[PBEsol] Sr2PdTeO6 [I4/m, no. 87], using the Sr2NiTeO6 cell parameters: density of states N(E) averaged over approximately EF ± 0.2 eV = 0.225 states/eV per atom